{"compound": "nickel monoaluminide", "space_group": "Pm-3m, No. 221", "system": "vacancy-mediated migration of niobium, on Al's site, paired with a vacancy of Al, rich limits set by the pure elements or spontaneous vacancies, ignoring other compounds", "method": "r2SCAN", "remark": "this method missed its lab check; an upper bound; diffusion in real samples may be far faster", "Q with thermal equilibrium vacancies (Ni-rich limit) [eV]": 2.75, "Q with thermal equilibrium vacancies (Al-rich limit) [eV]": 3.80}
{"compound": "nickel disilicide", "space_group": "Fm-3m, No. 225", "system": "vacancy-mediated migration of sodium, on Si's site, paired with a vacancy of Si, rich limits set by the pure elements or spontaneous vacancies, ignoring other compounds", "method": "r2SCAN", "remark": "this method missed its lab check; diffusion in real samples may be far faster", "Q with thermal equilibrium vacancies (Ni-rich limit) [eV]": 1.42, "Q with thermal equilibrium vacancies (Si-rich limit) [eV]": 1.59}
{"compound": "Mo2C", "space_group": "Pbcn", "system": "Be migration by the vacancy mechanism, on Mo's site, paired with a vacancy of Mo, axes a < c < b, rich limits set by the pure elements or spontaneous vacancies, ignoring other compounds", "method": "r2SCAN", "remark": "this method missed its lab check; diffusion in real samples may be far faster", "Q with thermal equilibrium vacancies (Mo-rich limit) [eV]": 4.65, "Q with thermal equilibrium vacancies (C-rich limit) [eV]": 4.40}
{"compound": "tungsten disilicide", "space_group": "I4/mmm, No. 139", "system": "vacancy-mediated migration of rhodium, on Si's site, paired with a vacancy of Si, rich limits set by the pure elements or spontaneous vacancies, ignoring other compounds", "method": "RPBE on r2SCAN geometries", "remark": "the same calculation in r2SCAN missed its lab check; may not be converged with the cell's size; an upper bound; diffusion in real samples may be far faster", "Q with thermal equilibrium vacancies (W-rich limit) [eV]": 1.86, "Q with thermal equilibrium vacancies (Si-rich limit) [eV]": 2.31}
{"compound": "Ru2Al3", "space_group": "I4/mmm, No. 139", "system": "vacancy-mediated migration of calcium, on Ru's site, paired with a vacancy of Ru, rich limits set by the pure elements or spontaneous vacancies, ignoring other compounds", "method": "RPBE on r2SCAN geometries", "remark": "the same calculation in r2SCAN missed its lab check; diffusion in real samples may be far faster", "Q with thermal equilibrium vacancies (Ru-rich limit) [eV]": 4.44, "Q with thermal equilibrium vacancies (Al-rich limit) [eV]": 2.76}
{"compound": "rhodium aluminide", "space_group": "Pm-3m, No. 221", "system": "vacancy-mediated migration of calcium, on Rh's site, paired with a vacancy of Rh, rich limits set by the pure elements or spontaneous vacancies, ignoring other compounds", "method": "optB86b-vdW on r2SCAN geometries", "remark": "the same calculation in r2SCAN missed its lab check; may not be converged with the cell's size; an upper bound; diffusion in real samples may be far faster", "Q with thermal equilibrium vacancies (Rh-rich limit) [eV]": 4.89, "Q with thermal equilibrium vacancies (Al-rich limit) [eV]": 3.16}
{"compound": "tantalum nitride", "space_group": "P-6m2, No. 187", "system": "vacancy-mediated migration of iridium, on Ta's site, paired with a vacancy of Ta, rich limits set by the pure elements or spontaneous vacancies, ignoring other compounds", "method": "optB86b-vdW on r2SCAN geometries", "remark": "the same calculation in r2SCAN missed its lab check; may not be converged with the cell's size; diffusion in real samples may be far faster", "Q with thermal equilibrium vacancies (Ta-rich limit) [eV]": 5.99, "Q with thermal equilibrium vacancies (N-rich limit) [eV]": 3.32}
{"compound": "RuTi", "space_group": "Pm-3m, No. 221", "system": "vacancy-mediated migration of hafnium, on Ti's site, paired with a vacancy of Ti, rich limits set by the pure elements or spontaneous vacancies, ignoring other compounds", "method": "RPBE on r2SCAN geometries", "remark": "the same calculation in r2SCAN missed its lab check; diffusion in real samples may be far faster", "Q with thermal equilibrium vacancies (Ru-rich limit) [eV]": 4.38, "Q with thermal equilibrium vacancies (Ti-rich limit) [eV]": 5.86}